monoclinic ScGa₇N₈ (Cm, No. 8), at 600 K by r²SCAN -> cubic forces at classical thermal displacements percent of harmonic 20, four phonon percent of heat carrying phonons scattering 9
monoclinic Sb₂Te₃ (C2/m, No. 12), n-type carriers by HSE06+SOC -> Seebeck coefficient at 300 K (doping 1e+18 per cm³) -377 μV/K, Seebeck coefficient at 300 K (doping 1e+19 per cm³) -202 μV/K, Seebeck coefficient at 300 K (doping 1e+20 per cm³) -72 μV/K, Seebeck coefficient at 300 K (doping 1e+21 per cm³) -22 μV/K
monoclinic CaLaAl₃O₇ (P2₁, No. 4) by r²SCAN -> static permittivity 12
Li2GeO3 (Cmc21) by r²SCAN -> theoretical non-polar reference's band gap 4.15 eV
rhombohedral SrIn₂SnO₆ (R3̄, No. 148) by r²SCAN -> mean phonon frequency (Sr) 129 cm-1, mean phonon frequency (In) 175 cm-1, mean phonon frequency (Sn) 206 cm-1, mean phonon frequency (O) 425 cm-1
rhombohedral Sr₃CaIrO₆ (R3̄c, No. 167) by r²SCAN -> mean linear thermal expansion (100 K) 6.4 ppm/K, mean linear thermal expansion (200 K) 10.3 ppm/K, mean linear thermal expansion (300 K) 11.8 ppm/K, mean linear thermal expansion (400 K) 12.5 ppm/K, mean linear thermal expansion (500 K) 12.8 ppm/K, mean linear thermal expansion (700 K) 13.1 ppm/K
tetragonal BaCd₂Ge₂ (I4/mmm, No. 139) by r²SCAN -> percent change of axes for 1 percent of volume (a) 0.32, percent change of axes for 1 percent of volume (c) 0.36
orthorhombic SrIn₂Se₂S₂ (Cccm, No. 66), n-type carriers by HSE06+SOC -> Seebeck coefficient at 900 K (doping 1e+18 per cm³) -591 μV/K, Seebeck coefficient at 900 K (doping 1e+19 per cm³) -398 μV/K, Seebeck coefficient at 900 K (doping 1e+20 per cm³) -228 μV/K, Seebeck coefficient at 900 K (doping 1e+21 per cm³) -90 μV/K
cubic Ti₈ON₇ (Fm3̄m, No. 225), N 1s core level, reference: TiN, in space group 225 by r²SCAN -> binding energy from the Fermi level 397.37 eV, binding energy shift 0.20 eV, initial state part of the shift 0.12 eV, screening part of the shift 0.08 eV
orthorhombic AgP₂O₆ (Cmcm, No. 63) by r²SCAN -> mean phonon frequency (Ag) 140 cm-1, mean phonon frequency (P) 619 cm-1, mean phonon frequency (O) 520 cm-1
orthorhombic BaZnGeSe₄ (Ama2, No. 40) by r²SCAN+rVV10 -> mean on site force constant (Ba) 63 N/m, mean on site force constant (Zn) 95 N/m, mean on site force constant (Ge) 222 N/m, mean on site force constant (Se) 112 N/m
tetragonal Cu₂AuSbS₄ (I4̄2m, No. 121), n-type carriers by r²SCAN+SOC (remark: The undoped crystal's own electrons and holes change the coefficient by 10 μV/K or more up to 10²⁰ per cm³ at 300 K, up to 10²⁰ at 600 K and up to 10²¹ at 900 K, and the second set's often at heavier doping and lower temperature too. Those values, of which some even have their sign reversed, hang on the overlap, and on giving electrons and holes the same relaxation time. r2SCAN can close a real gap. HSE06 gives these bands a gap of 0.34 eV) -> Seebeck coefficient at 900 K (doping 1e+18 per cm³) 24 μV/K, Seebeck coefficient at 900 K (doping 1e+19 per cm³) 21 μV/K, Seebeck coefficient at 900 K (doping 1e+20 per cm³) -10 μV/K, Seebeck coefficient at 900 K (doping 1e+21 per cm³) -81 μV/K